DFT results

rhombohedral CoMnS2 (space group R3m, no. 160) was studied in r2SCAN, where its ΔEf equals -0.79 eV per atom.
Within PBEsol, orthorhombic Li3SmTl4 (space group Cmcm, no. 63) is found to have a f-electron excitation energy to the unoccupied bands in the Hubbard-I approximation of 5.5 eV.
Within r2SCAN, Y2Fe9S8 (space group C2/m) is found to have a maximum magnetic moment on an individual atom of 3.21 μ_B, a magnetization of 1.03 T, a Fermi-level spin polarization magnitude of 100 % and a ferromagnetic stabilization energy relative to the lowest competing magnetic order of 17 meV per magnetic atom.
orthorhombic AgLiSe (space group Fddd, no. 70) was studied in r2SCAN, where its theoretical density equals 5.44 g/cm3, its energy above the convex hull of competing phases equals 14 meV/atom and its crystal binding energy relative to isolated atoms equals 3.09 eV per atom.
ilmenite-type GeMnO3 was studied in r²SCAN+rVV10, where its calculated minimum direct energy gap equals 2.11 eV.
TlAgS (space group Pnma) was studied in r²SCAN+rVV10, where its magnetic moment per atom equals 0.00 μB/atom.
orthorhombic N2RbReS (space group Pbcm, no. 57) was studied in r2SCAN, where its magnetic moment per atom equals 0.00 μB/atom.
rhombohedral GaInO6Zn3 (space group R3m, no. 160) was studied in HSE06, where its calculated E_gap equals 2.80 eV. When GaInO6Zn3 (amorphous) is measured, the optical gap is 2.95 eV (298 K, nominal target composition, film Zn content differs, Tauc plot).
tetragonal LuTl3Zr4 (space group I4/mcm, no. 140) was studied in r2SCAN, where its incompressibility equals 94 GPa.
Within r2SCAN, monoclinic BaCrHO2 (space group Cm, no. 8) is found to have a theoretical density of 5.65 g/cm3, an energy above the convex hull of competing phases of 11 meV/atom and a crystal binding energy relative to isolated atoms of 4.81 eV per atom.
BaMo2O5(SeO3)2 (space group Cmc21) was studied in an optimally tuned hybrid (PBE-based, with a spin-orbit correction), where its calculated direct–fundamental bandgap difference (optimally tuned hybrid functional) equals 0.04 eV.
cubic Ba2P (space group Fd-3m, no. 227) was studied in r²SCAN+rVV10, where its volume per atom equals 48.9 Å^3/atom.
hexagonal CsLiPt (space group P6_3/mmc, no. 194) was studied in HSE06, where its calculated minimum direct energy gap equals 1.18 eV.
Within r2SCAN, tetragonal AlNi2P2 (space group I4/mmm, no. 139) is found to have a magnetic moment per atom of 0.00 μB/atom.
Within diffusion Monte Carlo on cohesion (with LDA's fixed nodes), tetragonal Be5CP2 (space group I-4m2, no. 119) is found to have a DMC cohesive energy of 4.06 eV per atom.
Li2MgF4 (space group Imma) was studied in r2SCAN, where its theoretical density equals 2.71 g/cm3, its energy above the convex hull of competing phases equals 22 meV/atom and its crystal binding energy relative to isolated atoms equals 4.63 eV per atom.
Within r2SCAN, tetragonal BNbO4 (space group I4_1/a, no. 88) is found to have a magnetic moment per atom of 0.00 μB/atom.
2H-LiNbS2 (space group P63/mmc) was studied in r2SCAN, where its ΔEf equals -1.50 eV per atom.
Within HSE06, Ca6Y7Sb3O24 (space group P-1) is found to have a calculated minimum direct energy gap of 5.21 eV.
tetragonal Ag3CuF5 (space group P4/mbm, no. 127) was studied in r2SCAN, where its ΔEf equals -1.36 eV per atom.
Within PBE, cubic B6Nb (space group Pm-3m, no. 221) is found to have a volume per atom of 9.7 Å^3/atom.
Within r²SCAN+rVV10, monoclinic HMnNaS (space group Cc, no. 9) is found to have a maximum magnetic moment on an individual atom of 3.44 μ_B, a magnetization of 0.00 T and a ferromagnetic stabilization energy relative to the lowest competing magnetic order of -173.5 meV per magnetic atom.
orthorhombic ScTe3U (space group Cmcm, no. 63) was studied in PBE, where its volume per atom equals 29.9 Å^3/atom.
Ba3AcFe4O12 (space group Im-3m) was studied in r²SCAN+U, where its rigidity modulus equals 94.3 GPa and its Young's modulus of elasticity equals 237 GPa.